NiAs-type SV by AM05 -> DOS within ~0.4 eV of EF 0.745 states/eV per atom
B₈HfNb₄Ta (C2/m, no. 12) by r2SCAN -> DOS within ~0.4 eV of EF 0.236 states/eV per atom
CaCo2Ge2 (I4/mmm), on the lattice of GdCo2Ge2 by LDA -> DOS within ~0.4 eV of EF 0.564 states/eV per atom
BiTe (P6₃/mmc, no. 194) by PBEsol -> DOS within ~0.4 eV of EF 0.551 states/eV per atom, energy difference ΔE vs. the rock salt (B1) structure 43.13 meV/atom
Ba₆Mn₂N₆O (R-3, no. 148) by HSE06 -> DOS within ~0.4 eV of EF 0.201 states/eV per atom, spin polarization ratio near the Fermi energy 98.87 %, maximum spin magnetic moment on a single atom 0.807 Bohr magnetons
ZrTi3B2 (P-1) by vdW-DF-cx -> DOS within ~0.4 eV of EF 0.800 states/eV per atom
Cr₄N₃V (P6₃/mmc, no. 194) by PBEsol -> DOS within ~0.4 eV of EF 0.958 states/eV per atom, spin polarization ratio near the Fermi energy 24.38 %, maximum spin magnetic moment on a single atom 2.118 Bohr magnetons
CCrN₂V₂ (Fmmm, no. 69) by r2SCAN (remark: doubtful) -> DOS within ~0.4 eV of EF 0.514 states/eV per atom, maximum spin magnetic moment on a single atom 1.958 Bohr magnetons
O₂W (Pbcn, no. 60) by vdW-DF -> DOS within ~0.4 eV of EF 0.333 states/eV per atom
CsCl-type CoSi (Pm-3m), spins alternating (110) planes by r2SCAN -> DOS within ~0.4 eV of EF 0.693 states/eV per atom, maximum spin magnetic moment on a single atom 0.364 Bohr magnetons
AuC₄Nb₈Sn₃ (Imm2, no. 44) by HSE06 -> DOS within ~0.4 eV of EF 0.388 states/eV per atom
RuCu3Al8 (C222) by PBEsol -> DOS within ~0.4 eV of EF 0.404 states/eV per atom
Fe₈Mn₄NiPt (C2, no. 5) by r2SCAN (remark: doubtful: the result may owe much to the strain of another method's geometry) -> DOS within ~0.4 eV of EF 0.798 states/eV per atom, spin polarization ratio near the Fermi energy -24.10 %, maximum spin magnetic moment on a single atom 3.283 Bohr magnetons
Co₅Ga₆Mn (Cmmm, no. 65) by optPBE-vdW -> DOS within ~0.4 eV of EF 0.616 states/eV per atom, spin polarization ratio near the Fermi energy -29.04 %, maximum spin magnetic moment on a single atom 1.492 Bohr magnetons
Co₂La₂Mg (Cmmm, no. 65), no spin by SCAN+rVV10 -> DOS within ~0.4 eV of EF 1.110 states/eV per atom
Ag₂Al₉Cu₄ (C2/m, no. 12), +1.5% uniaxial strain along [010] by AM05 -> DOS within ~0.4 eV of EF 0.320 states/eV per atom
CuFeSn (Cmcm, no. 63) by HSE06 -> DOS within ~0.4 eV of EF 0.247 states/eV per atom, maximum spin magnetic moment on a single atom 3.076 Bohr magnetons
Co₃O₁₂SrV₄ (Im-3, no. 204) by PBEsol (remark: doubtful) -> DOS within ~0.4 eV of EF 0.844 states/eV per atom, spin polarization ratio near the Fermi energy -26.20 %
Ga₂Pd₄ScZn (P4/mmm, no. 123), P4/mmm order with 100% unlike pairs by r2SCAN -> DOS within ~0.4 eV of EF 0.446 states/eV per atom
Ta2Sn3Te10 (P-3m1), +3% biaxial strain in the (0001) plane, other dimensions held by BEEF-vdW -> DOS within ~0.4 eV of EF 0.592 states/eV per atom
AlIn₂Sb₃ (Imm2, no. 44) by optPBE-vdW -> DOS within ~0.4 eV of EF 0.366 states/eV per atom
ZrSeTe (C2/m) by vdW-DF2 -> DOS within ~0.4 eV of EF 0.207 states/eV per atom
Al₆Co₂Cu₃Ni (Pm, no. 6), +1.5% uniaxial strain along [001] by r2SCAN -> DOS within ~0.4 eV of EF 0.360 states/eV per atom, strain energy 1.788 meV/atom, uniaxial stress (tension positive) 3.365 GPa
BCMg₄ (P-3m1, no. 164), P-3m1 order with 100% unlike pairs by PBEsol+D3 -> DOS within ~0.4 eV of EF 0.287 states/eV per atom